First-principles data

compound & symmetry & case & theory & remark & result \\
\hline
Sc2SeS2 & Immm & interstitial Se, in the growth that favours it most & r2SCAN with HSE06 band edges & further charges may be stable & formation energy with Fermi level at valence band top (charge +4) 0.12 eV; formation energy with Fermi level at valence band top (charge +3) 0.18 eV; formation energy with Fermi level at valence band top (charge +2) 0.47 eV; formation energy with Fermi level at valence band top (charge +1) 0.74 eV; formation energy with Fermi level at valence band top (charge 0) 0.85 eV; formation energy with Fermi level at valence band top (charge -1) 2.77 eV \\
C$_{17}$H$_{17}$NO$_4$Zn & C2, monoclinic & substitutional sulfur impurity at the oxygen site, Wyckoff 4c, x = 0.21, y = 0.33, z = 0.33, at equilibrium with the competing phases the host would decompose into & r2SCAN+rVV10 with HSE06 band edges & - & formation energy with Fermi level at valence band top (charge +1) 1.79 eV; formation energy with Fermi level at valence band top (charge 0) 1.38 eV; formation energy with Fermi level at valence band top (charge -1) 6.83 eV \\
RbZn$_4$B$_3$O$_9$ & P2/c, monoclinic & hydrogen in an interstitial position, at the allowed chemical potentials that minimize its formation energy & r2SCAN with HSE06 band edges & - & formation energy with Fermi level at valence band top (charge +1) -1.77 eV; formation energy with Fermi level at valence band top (charge -1) 5.37 eV \\
ordered Cd$_{0.5}$Zn$_{0.5}$Te & R3m, rhombohedral & substitutional indium impurity at the cadmium site, at the allowed chemical potentials that minimize its formation energy & r2SCAN+rVV10 with HSE06 band edges & further charges may be stable & formation energy with Fermi level at valence band top (charge +1) -0.74 eV; formation energy with Fermi level at valence band top (charge -1) 2.58 eV \\